Computed values

C15H16N2O5 (P21)
functional: r2SCAN+rVV10
average Bader volume of C: 9.6 Å³
average Bader volume of H: 5.2 Å³
average Bader volume of O: 17.1 Å³
average Bader volume of N: 10.1 Å³

tetragonal La-Ag-In compound La2Ag2In (P4/mbm)
functional: r²SCAN
average Bader volume of La: 24.4 Å³
average Bader volume of Ag: 26.9 Å³
average Bader volume of In: 33.7 Å³

cubic Nd-Mg-Ir compound Nd4MgIr (F-43m)
functional: r²SCAN
average Bader volume of Nd: 28.4 Å³
average Bader volume of Mg: 29.8 Å³
average Bader volume of Ir: 33.4 Å³

monoclinic nickel platinum oxide (Ni3PtO6) (P2_1/c)
functional: r2SCAN+U
average Bader volume of Ni: 8.5 Å³
average Bader volume of Pt: 11.7 Å³
average Bader volume of O: 10.3 Å³

tetragonal ordered MgIn0.5Ga0.5 (P4/mmm)
functional: r²SCAN
average Bader volume of Mg: 7.4 Å³
average Bader volume of In: 35.0 Å³
average Bader volume of Ga: 32.7 Å³

hexagonal yttrium rhodium antimonide (Y2Rh3Sb) (P6_3/mmc)
functional: r²SCAN
average Bader volume of Y: 15.1 Å³
average Bader volume of Rh: 20.7 Å³
average Bader volume of Sb: 20.9 Å³

cubic titanium manganese iron antimonide (TiMnFeSb) (F-43m)
functional: r²SCAN
average Bader volume of Ti: 11.1 Å³
average Bader volume of Mn: 13.7 Å³
average Bader volume of Fe: 14.1 Å³
average Bader volume of Sb: 22.2 Å³

tetragonal Mg-Pd-Cu compound MgPd6Cu (P4/mmm)
functional: r²SCAN
average Bader volume of Mg: 5.3 Å³
average Bader volume of Pd: 16.8 Å³
average Bader volume of Cu: 11.2 Å³

rhombohedral MnTi2P3O12 (R-3c)
functional: r2SCAN+U
average Bader volume of Mn: 11.7 Å³
average Bader volume of Ti: 7.3 Å³
average Bader volume of P: 2.8 Å³
average Bader volume of O: 15.6 Å³

orthorhombic Ni-Cu-Zn compound NiCu2Zn2 (Cmmm)
functional: r²SCAN
average Bader volume of Ni: 11.8 Å³
average Bader volume of Cu: 13.1 Å³
average Bader volume of Zn: 11.6 Å³

triclinic silver zirconium selenide (Ag2ZrSe3) (P1)
functional: r²SCAN
average Bader volume of Ag: 19.8 Å³
average Bader volume of Zr: 13.7 Å³
average Bader volume of Se: 28.3 Å³

WPd12Al3 (P4/mmm)
functional: r²SCAN
average Bader volume of W: 13.6 Å³
average Bader volume of Pd: 16.5 Å³
average Bader volume of Al: 7.6 Å³

Ba3Gd(BO3)3 (R-3)
functional: r²SCAN
average Bader volume of Ba: 23.7 Å³
average Bader volume of Gd: 14.5 Å³
average Bader volume of B: 1.6 Å³
average Bader volume of O: 15.8 Å³

orthorhombic terbium cobalt carbide (TbCoC2) (Amm2)
functional: r²SCAN
average Bader volume of Tb: 14.7 Å³
average Bader volume of Co: 12.3 Å³
average Bader volume of C: 10.5 Å³

trigonal Mg2GeI6 (P-31m)
functional: r2SCAN+rVV10
average Bader volume of Mg: 6.5 Å³
average Bader volume of Ge: 19.0 Å³
average Bader volume of I: 46.7 Å³

orthorhombic scandium cobalt germanide (Sc6Co2Ge) (Immm)
functional: r²SCAN
average Bader volume of Sc: 14.0 Å³
average Bader volume of Co: 25.3 Å³
average Bader volume of Ge: 34.8 Å³

hexagonal magnesium cobalt boride (MgCo3B2) (P6_422)
functional: r²SCAN
average Bader volume of Mg: 5.3 Å³
average Bader volume of Co: 12.4 Å³
average Bader volume of B: 8.3 Å³

monoclinic La-Sc-Mg compound LaScMg4 (Cm)
functional: r²SCAN
average Bader volume of La: 33.7 Å³
average Bader volume of Sc: 23.6 Å³
average Bader volume of Mg: 22.4 Å³

cubic Y-Sc-Ga compound YScGa4 (F-43m)
functional: r²SCAN
average Bader volume of Y: 16.5 Å³
average Bader volume of Sc: 13.3 Å³
average Bader volume of Ga: 20.1 Å³

MgV4O10 (Pm)
functional: r2SCAN+U
average Bader volume of Mg: 5.1 Å³
average Bader volume of V: 6.8 Å³
average Bader volume of O: 14.4 Å³

monoclinic Ta-Pd-Pt compound TaPd2Pt4 (C2/m)
functional: r²SCAN
average Bader volume of Ta: 12.0 Å³
average Bader volume of Pd: 14.5 Å³
average Bader volume of Pt: 16.6 Å³

Sc5MgAs6 (C2/m)
functional: r²SCAN
average Bader volume of Sc: 11.1 Å³
average Bader volume of Mg: 6.1 Å³
average Bader volume of As: 31.0 Å³

monoclinic CuB2F8 (C2/m)
functional: r2SCAN+U+rVV10
average Bader volume of Cu: 9.5 Å³
average Bader volume of B: 1.0 Å³
average Bader volume of F: 14.0 Å³

rhombohedral rubidium thallium lanthanum chloride (RbTl2LaCl6) (R3)
functional: r2SCAN+rVV10
average Bader volume of Rb: 27.6 Å³
average Bader volume of Tl: 34.3 Å³
average Bader volume of La: 21.2 Å³
average Bader volume of Cl: 36.1 Å³

InBS2 (R-3m)
functional: r²SCAN
average Bader volume of In: 29.1 Å³
average Bader volume of B: 3.7 Å³
average Bader volume of S: 25.4 Å³

rhombohedral Cr2GeN (R-3m)
functional: r²SCAN
average Bader volume of Cr: 9.6 Å³
average Bader volume of Ge: 18.4 Å³
average Bader volume of N: 10.1 Å³

V4OF11 (P1)
functional: r2SCAN+U
average Bader volume of V: 7.6 Å³
average Bader volume of O: 14.8 Å³
average Bader volume of F: 14.1 Å³

orthorhombic lithium plutonium zirconium sulfide (LiPuZrS4) (Imma)
functional: r²SCAN
average Bader volume of Li: 4.3 Å³
average Bader volume of Pu: 20.2 Å³
average Bader volume of Zr: 12.6 Å³
average Bader volume of S: 32.8 Å³

orthorhombic magnesium manganese oxide (Mg3MnO4) (Cmmm)
functional: r2SCAN+U
average Bader volume of Mg: 4.5 Å³
average Bader volume of Mn: 9.2 Å³
average Bader volume of O: 13.8 Å³

In2Sn3Br8 (C2/m)
functional: r2SCAN+rVV10
average Bader volume of In: 31.1 Å³
average Bader volume of Sn: 24.0 Å³
average Bader volume of Br: 39.2 Å³

triclinic chromium vanadium sulfide (CrV3S6) (P-1)
functional: r²SCAN
average Bader volume of Cr: 9.6 Å³
average Bader volume of V: 9.3 Å³
average Bader volume of S: 22.1 Å³

trigonal BaN2Br2 (P-3m1)
functional: r2SCAN+rVV10
average Bader volume of Ba: 27.3 Å³
average Bader volume of N: 16.7 Å³
average Bader volume of Br: 42.6 Å³